Simulation summary

Compound  Space group  System  Theory  Result
Li2SnWO6  P4/m, no. 83  at 5 GPa  PBEsol  electron effective mass 0.43 m_e
WSeTe  P3m1, no. 156  -2.4% biaxial strain in the (0001) plane  PBE+rVV10L  atomic volume 22.2 Å³/atom
NiFe  P4mm  started as P4mm  optB88-vdW  calculated bandgap 0.00 eV
KLaZr2Se6  P4/mmm, no. 123  -  rev-vdW-DF2  calculated bandgap 0.00 eV